Meep, on r2SCAN with the gap of HSE06 gives chalcopyrite-type BeSiP₂ a wire-grid polarisation extinction ratio for 193 nm light of 24.9 dB and a WGP transmittance at 193 nm of 40 %. Meep, on r2SCAN+rVV10 with the gap of HSE06 predicts that monoclinic Cs₃Bi₇Se₁₂ (Cm, No. 8) has a wire-grid polarisation extinction ratio for 193 nm light of 4.4 dB and a WGP transmittance at 193 nm of 17 %. Meep, on r2SCAN+rVV10 predicts that tetragonal In₄S (I4/m, No. 87) has a wire-grid polarisation extinction ratio for 193 nm light of 5.6 dB and a WGP transmittance at 193 nm of 26 %. Meep, on r2SCAN gives alpha-Rh₂As a wire-grid polarisation extinction ratio for 193 nm light of 12.1 dB and a WGP transmittance at 193 nm of 24 %. Meep, on r2SCAN+U with the gap of HSE06 gives inverse spinel NiFe2O4 (Imma) a wire-grid polarisation extinction ratio for 193 nm light of 28.6 dB and a WGP transmittance at 193 nm of 28 %. Meep, on r2SCAN+rVV10 gives rhombohedral LiSnP (R3̄m, No. 166) a wire-grid polarisation extinction ratio for 193 nm light of 12.3 dB and a WGP transmittance at 193 nm of 29 %. Meep, on r2SCAN+U with the gap of HSE06 gives monoclinic SrAg₂MnV₂O₈ (C2/c, No. 15) a wire-grid polarisation extinction ratio for 193 nm light of 31.6 dB and a WGP transmittance at 193 nm of 30 %. Meep, on r2SCAN gives orthorhombic Sr₄GaSn₃ (Pmm2, No. 25) a wire-grid polarisation extinction ratio for 193 nm light of 10.3 dB and a WGP transmittance at 193 nm of 24 %. Meep, on r2SCAN+rVV10 predicts that tetragonal Ga₄Te (I4/m, No. 87) has a wire-grid polarisation extinction ratio for 193 nm light of 5.0 dB and a WGP transmittance at 193 nm of 27 %. Meep, on r2SCAN+rVV10 predicts that cubic In₄Sb₃As (P4̄3m, No. 215) has a wire-grid polarisation extinction ratio for 193 nm light of 10.1 dB and a WGP transmittance at 193 nm of 28 %. Meep, on r2SCAN gives Ba3Cr2O8 (R-3m) (gap: own, wavelength: 193, period: 100, width: 30, height: 150) a wire-grid polarisation extinction ratio for 193 nm light of 28.9 dB and a WGP transmittance at 193 nm of 31 %. Meep, on r2SCAN+rVV10 gives cubic indium bismuthide (Fm3̄m, No. 225) a wire-grid polarisation extinction ratio for 193 nm light of 9.9 dB and a WGP transmittance at 193 nm of 27 %. Meep, on r2SCAN+rVV10 predicts that monoclinic Y₅Se₇ (C2/m, No. 12) (gap: HSE06, wavelength: 193, period: 100, width: 30, height: 150) has a wire-grid polarisation extinction ratio for 193 nm light of 25.3 dB and a WGP transmittance at 193 nm of 28 %. Meep, on r2SCAN gives A15 V3As (Pm-3n) a wire-grid polarisation extinction ratio for 193 nm light of 25.7 dB and a WGP transmittance at 193 nm of 28 %. Meep, on r2SCAN with the gap of HSE06 predicts that monoclinic Mg₂GeSiN₄ (Pc, No. 7) has a wire-grid polarisation extinction ratio for 193 nm light of 9.2 dB and a WGP transmittance at 193 nm of 40 %. Meep, on PBEsol predicts that Ti7Sn3H2 (Cmmm) (gap: HSE06, wavelength: 193, period: 100, width: 30, height: 150) has a wire-grid polarisation extinction ratio for 193 nm light of 21.5 dB and a WGP transmittance at 193 nm of 31 %.